Simulation summary

Compound  Symmetry  Case  Functional  Work function [eV]
ZrAuIn  -  (10-10) film, about 12 Å thick (on the ordered crystal's own axes), with Pd for the outermost Au  PBEsol  3.87
Fe2Al  I41/amd  (110) surface, 6.3 Å film  r2SCAN+rVV10  4.21